We ran DFT-r2SCAN on AlHf2N MAX phase (10-10) and found that its surface energy is 1.74 J/m².
When Cu2SeSnTe3Zn (001) (Cm) is calculated with r2SCAN+rVV10, the surface energy is 0.46 J/m².
When Al3Hf2Mo (11-20) (R-3m) is calculated with DFT-r2SCAN, the surface energy is 2.07 J/m².
We ran DFT-r2SCAN on In3Te2 (0001) (R-3m) and found that its surface energy is 0.04 J/m².
When O6RuY3 (31-42) (R-3) is calculated with DFT-r2SCAN (remark: may be polar), the surface energy is 1.36 J/m².
We ran r2SCAN+rVV10 on Bi4TeY5 (310) (I4/m) and found that its surface energy is 0.65 J/m².
When the (20-1) surface of TiW4 (C2/m) is calculated with DFT-r2SCAN, the surface energy is 3.42 J/m².
We ran DFT-r2SCAN on Mo2Nb3Ta2 (21-37) (R-3m) and found that its surface energy is 2.91 J/m².
When Cr3N2 (11-26) (R-3c) is calculated with DFT-r2SCAN, the surface energy is 1.64 J/m².
When hexagonal GdInO3 (10-10) is calculated with DFT-r2SCAN, the surface energy is 1.18 J/m².
When AuGaLi2 (110) (F-43m) is calculated with DFT-r2SCAN, the surface energy is 0.88 J/m².
When O25P6Si5 (0001) (R-3) is calculated with r2SCAN+rVV10, the surface energy is 1.50 J/m².